First-principles data

| Formula | Symmetry | Case | Method | DOS within ~0.4 eV of EF [states/eV per atom] |
|---|---|---|---|---|
| Mo2Ga2C | P63/mmc, hexagonal | point defect Ir_Mo, 1 out of 16 | HSE06 hybrid DFT | 0.305 |